Relaxed structures from a DFT study of interstitial Be at the perfect 60° dislocation in Si (Fd-3m)

They can include metastable forms and reference structures, such as a clean host or a free molecule. Learned potentials proposed many of the starting structures, and made any amorphous part.

The defect in the dipole's cell (BeSi576), relaxed in r2SCAN:
577
Lattice="18.2425 -18.9558 -1.0481 21.6862 18.9558 0.6063 0 0 15.3992" pbc="T T T"
Si 23.811 -0.404 -0.176
Si 25.948 0.439 -0.181
Si 17.624 -2.759 -0.062
Si 19.835 -16.197 0.012
Si 22.117 -15.401 0.023
Si 20.043 -6.722 0.05
Si 22.253 -5.926 0.049
Si 15.475 -3.594 0.005
Si 22.097 -3.561 -0.033
Si 24.302 -2.741 -0.013
Si 15.49 -15.426 0.063
Si 15.64 -13.076 0.134
Si 22.277 -13.032 0.07
Si 24.55 -12.27 0.11
Si 17.845 -12.246 0.087
Si 17.888 -9.888 0.105
Si 24.592 -9.875 0.107
Si 20.099 -9.084 0.08
Si 13.497 -6.829 0.143
Si 26.836 -6.65 0.12
Si 15.639 -5.947 0.085
Si 29.08 -3.306 0.134
Si 11.297 -3.179 0.141
Si 13.539 -9.146 0.173
Si 26.847 -9.076 0.165
Si 29.088 -5.76 0.18
Si 11.339 -9.875 0.341
Si 31.522 -2.629 0.344
Si 10.893 -0.93 0.329
Si 32.25 -0.331 0.411
Si 9.125 -6.142 0.479
Si 38.823 -0.422 0.521
Si 34.524 0.405 0.51
Si 6.911 -6.785 0.6
Si 9.142 -3.856 0.584
Si 34.955 2.742 0.727
Si 4.989 -2.748 0.754
Si 30.8 3.835 0.889
Si 33.026 6.776 0.879
Si 5.437 -0.413 0.967
Si 7.711 0.31 1.036
Si 1.165 0.414 0.979
Si 30.814 6.124 0.993
Si 8.403 2.619 1.131
Si 28.596 9.865 1.136
Si 29.058 0.897 1.171
Si 28.646 3.148 1.325
Si 10.844 3.29 1.34
Si 10.842 5.743 1.294
Si 26.439 6.812 1.321
Si 13.085 9.06 1.312
Si 26.397 9.132 1.298
Si 24.299 13.069 1.344
Si 17.675 5.918 1.429
Si 24.294 5.938 1.391
Si 13.095 6.635 1.358
Si 19.887 6.715 1.427
Si 19.833 9.079 1.396
Si 15.336 9.879 1.362
Si 22.045 9.881 1.372
Si 22.092 12.241 1.391
Si 15.376 12.282 1.351
Si 17.654 13.036 1.403
Si 17.815 15.406 1.448
Si 24.454 15.42 1.415
Si 15.624 2.728 1.493
Si 22.306 2.751 1.539
Si 17.83 3.552 1.513
Si 24.456 3.585 1.471
Si 20.111 16.196 1.47
Si 13.976 -0.455 1.673
Si 20.529 -0.411 1.727
Si 16.114 0.391 1.661
Si 22.704 0.407 1.735
Si 27.181 -0.294 1.762
Si 18.763 -15.396 1.944
Si 18.751 -3.567 1.879
Si 25.535 -3.499 1.942
Si 14.374 -2.806 1.925
Si 20.933 -2.759 1.869
Si 16.526 -16.233 1.968
Si 18.931 -13.036 2.001
Si 21.17 -12.237 1.995
Si 21.218 -9.869 2.005
Si 16.794 -9.095 2.035
Si 23.455 -9.08 2.021
Si 16.734 -6.742 2.011
Si 23.415 -6.7 1.984
Si 18.917 -5.927 1.967
Si 25.648 -5.884 2.021
Si 12.363 -3.905 2.045
Si 27.776 -2.609 1.999
Si 14.578 -12.258 2.066
Si 14.61 -9.922 2.094
Si 27.973 -9.92 2.109
Si 30.224 -6.617 2.13
Si 12.433 -6.187 2.121
Si 32.513 -5.872 2.235
Si 31.188 0.712 2.244
Si 10.235 -9.16 2.304
Si 32.635 -3.486 2.274
Si 34.983 -2.753 2.343
Si 10.227 -6.86 2.365
Si 35.505 -0.424 2.439
Si 8.123 -2.951 2.545
Si 37.778 0.386 2.453
Si 5.863 -5.967 2.55
Si 5.937 -3.64 2.647
Si 33.963 3.62 2.669
Si 10.847 -0.897 2.774
Si 31.762 2.935 2.756
Si 34.058 5.949 2.773
Si 2.2 -0.398 2.903
Si 4.486 0.405 2.938
Si 8.57 -0.67 2.956
Si 4.96 2.743 2.995
Si 29.718 6.824 2.969
Si 29.698 9.128 3.032
Si 7.304 3.465 3.059
Si 7.422 5.857 3.092
Si 27.548 6.052 3.23
Si 9.71 6.6 3.196
Si 11.961 9.904 3.217
Si 25.308 9.934 3.218
Si 12.152 2.626 3.32
Si 27.641 3.729 3.348
Si 14.287 5.879 3.303
Si 16.519 6.701 3.339
Si 23.19 6.731 3.316
Si 16.477 9.084 3.299
Si 23.134 9.085 3.291
Si 18.717 9.869 3.32
Si 18.764 12.239 3.327
Si 25.341 12.261 3.254
Si 21.008 13.033 3.326
Si 25.556 2.797 3.413
Si 14.398 3.496 3.382
Si 21.175 3.563 3.446
Si 21.005 5.922 3.36
Si 21.183 15.394 3.385
Si 23.43 16.221 3.369
Si 12.691 0.307 3.501
Si 18.992 2.753 3.46
Si 17.22 -0.421 3.63
Si 19.381 0.405 3.624
Si 23.915 -0.39 3.68
Si 26.081 0.485 3.682
Si 22.103 -3.553 3.814
Si 17.631 -2.764 3.795
Si 24.317 -2.738 3.836
Si 19.825 -16.195 3.859
Si 15.471 -15.428 3.9
Si 22.107 -15.394 3.869
Si 22.273 -13.028 3.918
Si 17.842 -12.249 3.934
Si 20.099 -9.084 3.928
Si 20.046 -6.719 3.895
Si 15.637 -5.954 3.94
Si 22.258 -5.921 3.895
Si 15.486 -3.6 3.85
Si 11.22 -2.997 3.855
Si 15.632 -13.074 3.971
Si 24.546 -12.266 3.957
Si 17.887 -9.889 3.953
Si 24.591 -9.873 3.954
Si 26.847 -9.075 4.013
Si 13.51 -6.87 4.048
Si 26.834 -6.65 3.968
Si 29.085 -5.761 4.027
Si 29.074 -3.311 3.977
Si 13.543 -9.18 4.052
Si 11.337 -9.902 4.195
Si 31.5 -2.636 4.181
Si 32.074 -0.305 4.192
Si 9.134 -6.095 4.317
Si 34.413 0.413 4.329
Si 6.923 -6.763 4.444
Si 9.134 -3.797 4.409
Si 38.804 -0.426 4.368
Si 5.013 -2.749 4.619
Si 34.929 2.739 4.56
Si 33.017 6.747 4.734
Si 1.135 0.419 4.817
Si 30.808 3.785 4.764
Si 5.543 -0.425 4.858
Si 30.805 6.082 4.857
Si 7.885 0.289 4.974
Si 8.438 2.626 4.992
Si 28.602 9.882 4.984
Si 10.849 5.749 5.148
Si 26.424 6.862 5.122
Si 26.393 9.171 5.122
Si 10.86 3.299 5.198
Si 24.297 5.945 5.236
Si 13.099 6.639 5.208
Si 13.087 9.064 5.162
Si 19.831 9.081 5.249
Si 15.342 9.866 5.22
Si 22.045 9.882 5.224
Si 22.091 12.243 5.244
Si 15.387 12.259 5.216
Si 24.304 13.063 5.206
Si 15.613 2.727 5.341
Si 28.714 2.998 5.297
Si 24.452 3.59 5.328
Si 17.671 5.918 5.281
Si 19.885 6.714 5.281
Si 17.661 13.023 5.259
Si 17.828 15.389 5.311
Si 24.469 15.417 5.279
Si 20.113 16.189 5.322
Si 22.303 2.757 5.383
Si 17.826 3.548 5.364
Si 13.844 -0.501 5.496
Si 16.01 0.379 5.498
Si 20.549 -0.41 5.558
Si 22.713 0.413 5.552
Si 18.757 -3.569 5.732
Si 20.939 -2.758 5.718
Si 27.23 -0.324 5.669
Si 16.508 -16.229 5.812
Si 18.752 -15.401 5.793
Si 21.165 -12.24 5.846
Si 23.411 -6.705 5.834
Si 18.926 -5.928 5.816
Si 12.29 -3.737 5.809
Si 25.532 -3.509 5.794
Si 14.377 -2.809 5.763
Si 18.925 -13.04 5.85
Si 14.595 -12.274 5.921
Si 21.214 -9.872 5.854
Si 16.799 -9.094 5.885
Si 23.453 -9.085 5.871
Si 16.743 -6.739 5.86
Si 12.385 -6.062 5.937
Si 25.645 -5.891 5.873
Si 27.778 -2.64 5.854
Si 14.628 -9.948 5.953
Si 27.973 -9.917 5.958
Si 30.223 -6.613 5.98
Si 10.239 -9.143 6.143
Si 32.511 -5.868 6.082
Si 32.633 -3.48 6.113
Si 10.218 -6.841 6.204
Si 34.978 -2.749 6.189
Si 31.367 0.65 6.209
Si 35.456 -0.412 6.259
Si 37.749 0.389 6.289
Si 29.081 0.892 6.344
Si 5.88 -5.96 6.404
Si 8.184 -2.95 6.418
Si 5.981 -3.63 6.51
Si 34.002 3.625 6.532
Si 31.817 2.928 6.627
Si 34.074 5.951 6.627
Si 2.175 -0.394 6.724
Si 4.444 0.417 6.743
Si 4.958 2.748 6.832
Si 29.715 6.832 6.818
Si 8.772 -0.727 6.914
Si 7.304 3.48 6.897
Si 7.42 5.867 6.935
Si 29.705 9.137 6.878
Si 27.502 6.181 7.048
Si 9.709 6.606 7.043
Si 27.575 3.901 7.115
Si 23.14 9.087 7.142
Si 11.961 9.907 7.066
Si 25.325 9.911 7.082
Si 25.359 12.248 7.112
Si 12.154 2.594 7.179
Si 14.395 3.486 7.235
Si 14.284 5.871 7.154
Si 21.014 5.92 7.21
Si 16.515 6.696 7.194
Si 23.199 6.733 7.166
Si 16.475 9.079 7.158
Si 18.713 9.867 7.175
Si 18.76 12.237 7.188
Si 21.003 13.031 7.179
Si 21.173 15.391 7.239
Si 23.414 16.225 7.212
Si 18.996 2.753 7.309
Si 25.567 2.792 7.252
Si 21.181 3.559 7.298
Si 17.221 -0.416 7.445
Si 12.753 0.28 7.424
Si 23.825 -0.398 7.519
Si 19.396 0.404 7.454
Si 25.967 0.441 7.513
Si 17.625 -2.759 7.637
Si 19.832 -16.198 7.703
Si 22.115 -15.401 7.717
Si 20.043 -6.721 7.747
Si 22.254 -5.925 7.745
Si 15.476 -3.595 7.705
Si 22.1 -3.559 7.663
Si 24.307 -2.738 7.683
Si 15.483 -15.429 7.766
Si 15.637 -13.079 7.832
Si 22.276 -13.033 7.767
Si 24.549 -12.271 7.808
Si 17.843 -12.248 7.786
Si 17.888 -9.889 7.803
Si 24.591 -9.877 7.805
Si 20.098 -9.084 7.779
Si 13.498 -6.83 7.842
Si 26.835 -6.652 7.818
Si 15.639 -5.947 7.784
Si 29.079 -3.312 7.835
Si 11.297 -3.179 7.841
Si 13.539 -9.148 7.872
Si 26.846 -9.077 7.864
Si 29.087 -5.764 7.881
Si 11.34 -9.877 8.039
Si 31.519 -2.646 8.034
Si 10.894 -0.93 8.029
Si 32.222 -0.348 8.132
Si 9.125 -6.141 8.179
Si 38.807 -0.419 8.207
Si 34.498 0.4 8.234
Si 6.911 -6.785 8.3
Si 9.142 -3.856 8.284
Si 34.948 2.736 8.427
Si 4.989 -2.748 8.452
Si 30.815 3.808 8.608
Si 33.029 6.773 8.575
Si 5.438 -0.412 8.665
Si 7.712 0.31 8.734
Si 1.156 0.414 8.667
Si 30.824 6.104 8.704
Si 29.02 0.939 8.761
Si 8.403 2.619 8.83
Si 28.596 9.865 8.835
Si 28.642 3.179 9.021
Si 10.844 3.29 9.039
Si 10.842 5.743 8.992
Si 26.439 6.817 9.03
Si 13.086 9.059 9.009
Si 26.397 9.135 9.003
Si 24.299 13.068 9.045
Si 17.675 5.918 9.13
Si 24.296 5.937 9.091
Si 13.095 6.634 9.055
Si 19.887 6.715 9.128
Si 19.833 9.079 9.098
Si 15.337 9.876 9.074
Si 22.045 9.881 9.073
Si 22.091 12.241 9.092
Si 15.375 12.276 9.076
Si 17.652 13.038 9.116
Si 24.454 15.42 9.115
Si 15.624 2.728 9.193
Si 22.311 2.75 9.239
Si 17.831 3.552 9.213
Si 24.461 3.584 9.169
Si 17.81 15.41 9.174
Si 20.107 16.196 9.176
Si 13.976 -0.456 9.373
Si 20.54 -0.409 9.427
Si 16.114 0.39 9.361
Si 22.718 0.408 9.436
Si 27.205 -0.297 9.461
Si 18.771 -15.394 9.639
Si 18.753 -3.566 9.578
Si 25.532 -3.502 9.638
Si 14.375 -2.806 9.624
Si 20.937 -2.758 9.567
Si 16.539 -16.228 9.664
Si 18.934 -13.034 9.698
Si 21.171 -12.237 9.693
Si 21.217 -9.869 9.702
Si 16.794 -9.096 9.734
Si 23.453 -9.083 9.719
Si 16.735 -6.742 9.709
Si 23.411 -6.702 9.681
Si 18.919 -5.926 9.665
Si 25.643 -5.891 9.719
Si 12.363 -3.906 9.745
Si 27.773 -2.627 9.7
Si 14.577 -12.262 9.766
Si 14.609 -9.924 9.793
Si 27.969 -9.927 9.807
Si 30.216 -6.632 9.83
Si 12.433 -6.188 9.82
Si 32.496 -5.85 9.95
Si 31.106 0.673 9.93
Si 10.235 -9.161 10.002
Si 32.598 -3.445 9.999
Si 10.227 -6.861 10.064
Si 34.966 -2.72 10.063
Si 37.789 0.39 10.147
Si 5.863 -5.964 10.248
Si 8.123 -2.95 10.244
Si 35.519 -0.394 10.161
Si 5.937 -3.638 10.345
Si 33.968 3.609 10.379
Si 10.847 -0.897 10.474
Si 31.768 2.887 10.493
Si 34.053 5.942 10.471
Si 2.195 -0.397 10.594
Si 4.483 0.404 10.633
Si 8.569 -0.669 10.656
Si 4.957 2.741 10.691
Si 29.719 6.826 10.666
Si 29.697 9.129 10.73
Si 7.302 3.463 10.757
Si 7.42 5.854 10.79
Si 27.554 6.044 10.935
Si 9.708 6.596 10.893
Si 11.96 9.895 10.913
Si 25.308 9.934 10.922
Si 12.151 2.626 11.02
Si 14.286 5.879 11.002
Si 16.519 6.699 11.041
Si 23.19 6.729 11.015
Si 16.477 9.081 11.005
Si 23.135 9.084 10.991
Si 18.717 9.868 11.022
Si 18.766 12.238 11.032
Si 25.342 12.261 10.956
Si 21.008 13.034 11.027
Si 25.557 2.794 11.113
Si 14.397 3.496 11.081
Si 21.176 3.561 11.144
Si 27.645 3.717 11.057
Si 21.006 5.92 11.059
Si 21.184 15.395 11.087
Si 23.43 16.222 11.068
Si 12.69 0.307 11.201
Si 18.993 2.752 11.159
Si 17.222 -0.421 11.329
Si 19.385 0.404 11.322
Si 23.935 -0.387 11.384
Si 26.107 0.49 11.388
Si 15.486 -3.6 11.55
Si 22.106 -3.55 11.513
Si 17.633 -2.765 11.494
Si 24.321 -2.737 11.536
Si 19.827 -16.196 11.557
Si 15.531 -15.379 11.602
Si 22.107 -15.399 11.568
Si 22.268 -13.035 11.617
Si 17.861 -12.229 11.633
Si 20.107 -9.075 11.627
Si 20.05 -6.712 11.595
Si 15.638 -5.955 11.639
Si 22.261 -5.917 11.594
Si 11.22 -2.998 11.554
Si 15.658 -13.041 11.672
Si 24.538 -12.278 11.656
Si 17.897 -9.875 11.652
Si 24.577 -9.892 11.654
Si 26.827 -9.106 11.713
Si 13.51 -6.871 11.747
Si 26.798 -6.698 11.667
Si 29.034 -5.848 11.725
Si 29.003 -3.438 11.673
Si 13.542 -9.181 11.751
Si 11.336 -9.903 11.894
Si 31.331 -2.661 11.877
Si 30.291 -0.464 11.917
Be 32.404 0.115 11.867
Si 9.134 -6.096 12.016
Si 6.921 -6.758 12.141
Si 9.134 -3.797 12.109
Si 38.816 -0.425 12.063
Si 34.524 0.53 12.072
Si 5.014 -2.748 12.319
Si 35.015 2.811 12.268
Si 33.018 6.744 12.433
Si 1.142 0.419 12.513
Si 30.794 3.791 12.46
Si 5.539 -0.424 12.556
Si 30.803 6.089 12.555
Si 7.882 0.289 12.673
Si 8.436 2.625 12.691
Si 28.6 9.888 12.68
Si 10.848 5.748 12.848
Si 26.428 6.852 12.825
Si 26.394 9.164 12.823
Si 10.859 3.298 12.898
Si 24.297 5.942 12.935
Si 13.098 6.638 12.908
Si 13.086 9.062 12.862
Si 19.833 9.078 12.948
Si 15.338 9.872 12.92
Si 22.046 9.881 12.923
Si 22.093 12.242 12.943
Si 15.381 12.269 12.915
Si 24.305 13.065 12.906
Si 15.612 2.727 13.04
Si 28.724 2.953 12.999
Si 24.449 3.587 13.026
Si 17.672 5.914 12.98
Si 19.885 6.712 12.98
Si 17.656 13.029 12.959
Si 17.824 15.396 13.009
Si 24.47 15.42 12.978
Si 20.112 16.192 13.02
Si 22.301 2.755 13.083
Si 17.826 3.545 13.063
Si 13.843 -0.501 13.195
Si 16.009 0.379 13.196
Si 22.716 0.411 13.249
Si 20.551 -0.411 13.256
Si 18.758 -3.569 13.432
Si 20.94 -2.759 13.417
Si 27.242 -0.317 13.397
Si 16.53 -16.223 13.515
Si 18.767 -15.397 13.497
Si 21.169 -12.239 13.547
Si 23.407 -6.706 13.536
Si 18.928 -5.927 13.516
Si 12.29 -3.738 13.508
Si 25.526 -3.511 13.498
Si 14.376 -2.81 13.462
Si 18.931 -13.036 13.552
Si 14.6 -12.267 13.622
Si 21.215 -9.871 13.555
Si 16.802 -9.09 13.586
Si 23.452 -9.086 13.572
Si 16.744 -6.737 13.561
Si 12.384 -6.063 13.636
Si 25.64 -5.897 13.574
Si 27.77 -2.649 13.551
Si 14.629 -9.943 13.654
Si 27.97 -9.921 13.659
Si 30.215 -6.622 13.678
Si 10.238 -9.145 13.842
Si 32.497 -5.834 13.764
Si 32.601 -3.423 13.791
Si 10.218 -6.842 13.903
Si 34.973 -2.717 13.873
Si 31.446 0.669 13.865
Si 35.523 -0.392 13.959
Si 37.794 0.391 14
Si 5.88 -5.959 14.104
Si 8.185 -2.95 14.118
Si 29.119 0.855 14.112
Si 5.981 -3.629 14.21
Si 34.02 3.639 14.229
Si 31.824 2.96 14.313
Si 34.076 5.962 14.332
Si 2.175 -0.392 14.426
Si 4.444 0.416 14.445
Si 4.956 2.747 14.534
Si 29.708 6.844 14.51
Si 8.771 -0.726 14.614
Si 7.302 3.478 14.598
Si 7.418 5.864 14.636
Si 29.699 9.145 14.572
Si 27.507 6.153 14.746
Si 9.708 6.603 14.744
Si 27.581 3.864 14.816
Si 23.14 9.087 14.841
Si 11.961 9.902 14.77
Si 25.325 9.912 14.779
Si 25.359 12.249 14.81
Si 12.154 2.594 14.879
Si 14.394 3.486 14.935
Si 14.283 5.872 14.855
Si 21.013 5.919 14.909
Si 16.515 6.694 14.891
Si 23.198 6.733 14.864
Si 16.475 9.077 14.852
Si 18.714 9.866 14.871
Si 18.763 12.234 14.88
Si 21.004 13.031 14.876
Si 21.177 15.392 14.933
Si 23.416 16.227 14.911
Si 18.995 2.751 15.009
Si 25.556 2.788 14.953
Si 21.179 3.558 14.997
Si 17.219 -0.417 15.143
Si 12.753 0.28 15.124
Si 19.395 0.403 15.151
